First-principles data

(111) generalized stacking fault at the midpoint of the 1/6[11$\bar{2}$] shear in an fcc Al$_{0.917}$Si$_{0.083}$ random solid solution, no segregation / r2SCAN meta-GGA (remark: not checked against measurements) / generalised stacking-fault energy (GSFE): 171 mJ/m²
Ca-doped monoclinic ZrO$_2$ (P21/c) with Ca on 3.12% of cation sites and charge-compensating vacancies on 1.56% of O sites, in-plane cell vectors of the polar phase's (001) plane scaled by +2% biaxial strain, own orientation of lowest energy, one special quasi-random Zr$_{31}$CaO$_{63}$ cell / r2SCAN meta-GGA (remark: not checked against measurements) / average low-frequency dielectric constant at constant strain: 19.8 / ε$_{zz}$(0) at fixed strain, z along the film normal, long and twofold axes perpendicular to z: 22.2 / orientationally averaged ε$_∞$: 4.77 / lowest principal static dielectric constant at constant strain: 16.8 / intermediate principal component of the static permittivity tensor (clamped): 20.4 / largest principal static ε$_r$ at constant strain: 22.2
a-InGaZnO$_4$ cooled at a rate of 270 × 10¹² K/s, O atom (bonded to 2 In, 1 Ga and 1 Zn; 2.88 Å from the defect) at an O vacancy holding one H (charge -1; as H on metal; the missing O was bonded to 2 In and 2 Zn; nearest metals Zn at 1.8 Å, In at 2.1 Å, Zn at 2.1 Å, In at 2.4 Å and Ga at 3.3 Å) / HSE06 on r²SCAN geometries (remark: such values missed their lab check; a learned potential made the glass; it may ionize in a larger cell; metals trap two of the electrons, and in HSE06 such forms are almost never as stable as charge +1) / ¹⁷O quadrupole coupling C_Q (eQV_zz/h): -2.57 MHz
the Σ59 (7-13)[11-2] symmetric tilt grain boundary in CsCl-type NiAl / r2SCAN meta-GGA / r$_{void}$,max (void center to nearest nucleus): 2.10 Å